{"formula": "TiSnSSe3", "sg": "Pm", "case": "ultrathin sheet, number of layers: 1", "xc": "LDA", "remark": "doubtful", "E_vac − EF [eV]": 6.1}
{"formula": "ordered In0.5Al0.5N", "sg": "R3m", "case": "(11-20)-oriented surface, 8.3-Å-thick slab", "xc": "PBEsol+D3", "ionization potential (IP) [eV]": 5.1}
{"formula": "NaCuSe", "sg": "P4/nmm", "case": "(100) surface, 8.1 Å film", "xc": "revPBE", "ionization potential (IP) [eV]": 3.2}
{"formula": "rhombohedral Sb2Te3", "case": "tellurium-site arsenic (As_Te) (6-fold site), site fraction 1/21", "xc": "LDA", "remark": "doubtful: it includes the strain energy of another functional's geometry", "substitutional energy [eV]": 0.6}
{"formula": "Mg2Hg3ZnTe6", "sg": "Cm", "xc": "LDA", "volume [Å³ per atom]": 32}
{"formula": "InGa2Al2N5", "sg": "Cm", "case": "neutral N vacancy (next to 3 Ga and 1 In), 30-atom cell", "xc": "PBEsol", "remark": "doubtful: it relaxed to a cell whose proportions differ from the given one's by over 8%", "total spin magnetic moment of the cell [μB]": 0.938, "largest atomic spin magnetic moment [μB]": 0.093}
{"formula": "RuAl2", "sg": "I4/mmm", "case": "neutral ruthenium vacancy defect (Vac_Ru), 27-atom simulation cell, Al-rich chemical potentials", "xc": "revPBE", "remark": "doubtful: it includes the strain energy of another functional's geometry", "energy of formation [eV]": 0.8}
{"formula": "In2AlP2Sb", "sg": "Imm2", "xc": "MACE-MPA-0 (machine-learned potential)", "E_form [eV per atom]": -0.2}
{"formula": "KNO3 phase IV", "sg": "Pnma", "case": "(010)-oriented surface, 10.6-Å-thick slab", "xc": "HSE06", "EA [eV]": 3.1}
{"formula": "ordered In0.5Ga0.5Se", "sg": "P6_3mc", "case": "ultrathin sheet, N = 3 layers", "xc": "PBE+D3(BJ)", "cleaving energy [J/m^2]": 0.3}
{"formula": "Si3Ge2Sn", "sg": "P3m1", "case": "neutral tin vacancy defect (Vac_Sn), 24 atoms per supercell, pure elements as reference", "xc": "LDA", "remark": "doubtful: it includes the strain energy of another functional's geometry", "energy of formation [eV]": 1.8}
{"formula": "ordered Ge0.5Si0.5O2", "sg": "C2", "xc": "SevenNet-l3i5 (machine-learned potential)", "E_form [eV per atom]": -2.2}